DFT results

CCSD(T)//ωB97X-D3(BJ) run on dissociative (e,2e) reaction of gas-phase SeF₅ leading to neutral SeF₄ and the F⁺ ion (remark: not checked against measurements) finished: thermochemical threshold energy at 0 K = 18.53 eV
B2GP-PLYP-D3(BJ)//ωB97X-D3(BJ) run on F-atom loss on electron ionization of gaseous SnF₂(NH₂) (products: SnF(NH₂)⁺ + F + 2 e⁻) (remark: not checked against measurements) finished: thermochemical threshold energy at 0 K = 11.87 eV